Calculated properties

tungsten(IV) oxide in Fm3̄m, #225 (-0.5% biaxial strain in the (001) plane) was studied in HSE (remark: without LO-TO splitting), where its highest phonon wavenumber at q = 0 (without LO–TO splitting) equals 578 cm⁻¹.

Within r²SCAN, Cd2Hg2ZnSe5 in R3m (remark: without LO-TO splitting) is found to have a highest phonon wavenumber at q = 0 (without LO–TO splitting) of 219 cm⁻¹.

Cd₂Hg₂Se₃Te in P3m1, #156 was studied in r²SCAN (remark: without LO-TO splitting), where its highest phonon wavenumber at q = 0 (without LO–TO splitting) equals 187 cm⁻¹.

Within r²SCAN, SrAu2AlSn in Imm2 (remark: without LO-TO splitting) is found to have a highest phonon wavenumber at q = 0 (without LO–TO splitting) of 322 cm⁻¹.

AuNb in Cmme, #67 was studied in PET-MAD-S 1.6 (machine-learned potential) (remark: without LO-TO splitting), where its highest phonon wavenumber at q = 0 (without LO–TO splitting) equals 209 cm⁻¹.

BeCd3S4 in P-43m (+1% biaxial strain in the (001) plane) was studied in r2SCAN+D3(BJ)-ATM (remark: without LO-TO splitting), where its highest phonon wavenumber at q = 0 (without LO–TO splitting) equals 459 cm⁻¹.

Within PET-MAD-S 1.6 (machine-learned potential), Ag2InGaO4 in P-6m2 (remark: without LO-TO splitting) is found to have a highest phonon wavenumber at q = 0 (without LO–TO splitting) of 657 cm⁻¹.

Within HSE, K₂O₄RbRe in I4̄, #82 (+1.6% biaxial strain in the (001) plane, other dimensions held) (remark: without LO-TO splitting) is found to have a highest phonon wavenumber at q = 0 (without LO–TO splitting) of 872 cm⁻¹.